First-principles data

At the r2SCAN+rVV10 level, CuHgInTe3 (Cm) shows a bulk modulus of 48 GPa. According to r2SCAN meta-GGA, Hf2Hg3Ta13 (Cmm2) has a net magnetic moment of 0.0 μB per atom. According to GGA-PBEsol, Ir3O14Pb4Pt (R-3m) has a bulk modulus of 173 GPa. At the HSE06 hybrid DFT level, ordered GeTe0.5Se1.5 (Cmm2) shows a computed band gap of 0.1 eV. According to GGA-PBEsol, Au4Pd5Sn (Cmmm) has a volume of 16 Å³ per atom. At the r2SCAN meta-GGA level, ordered K1.75Li0.25Pb2O3(1 0 0) (P1) shows a surface energy of 0.4 J/m². According to r2SCAN meta-GGA, Hg3Ni(10-10) (P-3m1) (slab: large) has an adsorption energy of O by r2SCAN of 1.49 eV. At the r2SCAN meta-GGA level, a neutral Cd vacancy in CdSnS2 (Pnma) shows a change of the net moment by a vacancy of 0.00 μB. According to GGA-PBEsol, zirconium(IV) nitride (R3m) has a density of 6.11 g/cm³ and an energy above competing phases of 84 meV/atom. Experimentally, Zr3N4 (cubic (c-Zr3N4), I-43d) has a density of 7.15 g/cm³. According to r2SCAN0, KCa23Zr3TaO32 (Cm) has a net magnetic moment of 0.0 μB per atom. At the r2SCAN+rVV10 level, Al2As3Ga (Cmc21) shows a net magnetic moment of 0.0 μB per atom. At the r2SCAN+U+rVV10 level, O7TiV2(1 1 0) (C2/c) shows a surface energy of 0.9 J/m². At the r2SCAN meta-GGA level, HfPt2Sc (Fm-3m) shows a formation energy of -1.2 eV per atom. According to r2SCAN meta-GGA, Er4OsRu (C2/c) has a formation energy of -0.4 eV per atom. At the r2SCAN+D4 level, LiB (R-3m) shows a net magnetic moment of 0.0 μB per atom. At the r2SCAN+U level, a neutral O-site vacancy in Cu3O12Ti4Y (Im-3) shows a change of the net moment by a vacancy of -2 μB. At the r2SCAN meta-GGA level, AlLaN2 (I-42d) shows a density of 5.71 g/cm³, an energy above competing phases of 170 meV/atom and a cohesive energy of 5.70 eV/atom. At the r2SCAN meta-GGA level, Ca7Ge6La4(0 0 1) (C2/m) shows a work function of 2.6 eV. At the r2SCAN meta-GGA level, Ru7ScTi6(01-12) (R-3) shows a work function of 3.7 eV. At the r2SCAN meta-GGA level, Hf7In2N8 (P-3m1) shows a computed band gap of 0.0 eV. At the the RPA on formation and cohesion (on r2SCAN's orbitals) level, Co4Fe3Mn (R-3m) shows a cohesive energy by the RPA of 4.10 eV per atom. According to HSE06 hybrid DFT, ordered Sc0.5Al0.5N (Pna21) has a computed band gap of 4.2 eV. According to r2SCAN meta-GGA, Au4Mg2Pd19Ti3 (C2/m) has a volume of 15 Å³ per atom. According to r2SCAN meta-GGA, NaPt (P4/mmm) has a formation energy of -0.2 eV per atom.